Simulation summary

Cs6AlSb3 (space group P21/m) by r²SCAN+rVV10 shifted to the HSE06 gap -> calculated onset above band gap 0.36 eV, onset of direct absorption at 10 per μm 1.80 eV, direct absorption at 589 nm 15 per μm, efficiency of an ideal solar cell 0.5 μm thick by direct absorption 23.5 %
C9H7FO (space group P-1) by r²SCAN+rVV10 -> electrons per atom (filled shells, F 2p) 5.3, band centre from the valence band top (filled shells, F 2p) -5.88 eV
Sr2MnPdO6 (space group R-3) by r²SCAN+U -> effective density of valence states at 300 K 3.5e+20 per cm³, distance to the next valence band of its spin 0.06 eV, distance to the valence top of the other spin 0.04 eV
Hf2Co3Si4 (space group Cmce) by DFT-r2SCAN -> interband ε2 (0.5 eV) 53, interband ε2 (0.75 eV) 34, interband ε2 (1 eV) 31, interband ε2 (1.25 eV) 29, interband ε2 (1.5 eV) 22, interband ε2 (2 eV) 15